{"formula": "trigonal germanium diselenide", "sg": "P3121", "experimental value": "GeSe2 (phase not stated): formation enthalpy = -93.2 kJ/mol (single crystal, 298.15 K, mean of two discrepant calorimetric methods, uncertainty 12 kJ/mol, fluorine combustion)", "xc": "OFR2", "ΔH_f [eV/atom]": -0.18}
{"formula": "orthorhombic Mg4Zn4S3O2SeTe2", "sg": "Pmm2", "xc": "LDA (VWN)", "calculated energy band gap [eV]": 0.00}
{"formula": "tetragonal intermetallic CaNi4Sn6", "sg": "I-42m", "xc": "r2SCAN+rVV10", "ΔH_f [eV/atom]": -0.26}
{"formula": "triclinic BaCuP2O7", "sg": "P-1", "xc": "HLE16", "largest atomic spin magnetic moment [μ_B]": 0.539}
{"formula": "Mg2LaSi2", "sg": "P4/mmm", "case": "Zn substituting for Si, 1 in 16", "xc": "LDA", "electronic density of states near the Fermi level (within about 0.4 eV) [states/eV per atom]": 0.310}
{"formula": "orthorhombic In4Ga4As3Sb5", "sg": "Pmm2", "case": "sulfur replacing arsenic (site 3 of 3), 1 out of 6", "xc": "r2SCAN", "a-axis lattice constant [Å]": 4.408, "lattice constant b [Å]": 4.372, "lattice constant c [Å]": 24.53, "average nearest-neighbor distance at the 4-coordinate dopant site [Å]": 2.598, "ΔV/V (per-atom volumes) [%]": 0.165}
{"formula": "(100) orthorhombic nickel disulfide surface", "sg": "Pnnm", "case": "9.0 Å slab", "xc": "LDA", "remark": "doubtful: it includes the strain energy of another functional's geometry", "specific surface energy [J/m^2]": 0.89}
{"formula": "(010) orthorhombic intermetallic Fe5Ir surface", "sg": "Cmmm", "case": "17.3 Å slab", "xc": "PBEsol", "specific surface energy [J/m^2]": 3.05}
{"formula": "orthorhombic ordered Mg0.4Cd0.6S", "sg": "Imm2", "case": "neutral sulfur vacancy (next to 3 Cd and 1 Mg), 30-atom simulation cell, with respect to the elemental phases", "xc": "PBEsol", "formation energy E_f [eV]": 2.91}
{"formula": "(11-20) rhombohedral intermetallic Ag3Cu surface", "sg": "R-3m", "case": "12.7 Å slab", "xc": "PET-OMat-S (machine-learned potential)", "specific surface energy [J/m^2]": 0.89}
{"formula": "trigonal WMo2S5Te", "sg": "P3m1", "case": "arsenic replacing tellurium, 1 out of 7", "xc": "LDA", "calculated gap between the highest occupied and lowest unoccupied levels [eV]": 0.000}
{"formula": "tetragonal intermetallic Rh3Al", "sg": "I4/mmm", "case": "mercury replacing aluminum, 1 out of 8", "xc": "r2SCAN+rVV10", "electronic density of states near the Fermi level (within about 0.4 eV) [states/eV per atom]": 0.805}
{"formula": "wolframite-type magnesium tungsten oxide", "sg": "P2/c", "xc": "r2SCAN", "remark": "doubtful", "hole effective mass (harmonic mean over directions) [m₀]": 4.007}
{"formula": "Mg2HgZn2Se5", "sg": "I-4m2", "xc": "HSE06", "average volume per atom [Å³ per atom]": 25.6}
{"formula": "tetragonal Ca8Sb5Te", "sg": "I-4", "case": "tin replacing antimony (site 1 of 2), 1 out of 10", "xc": "BEEF-vdW", "remark": "doubtful: the average over energy may be far from the value at the Fermi level itself, and can even change the other way", "electronic density of states near the Fermi level (within about 0.4 eV) [states/eV per atom]": 0.385}
{"formula": "orthorhombic ordered Hf0.25Ti0.75Si", "sg": "Pmc21", "xc": "HSE06", "electronic density of states near the Fermi level (within about 0.4 eV) [states/eV per atom]": 0.253}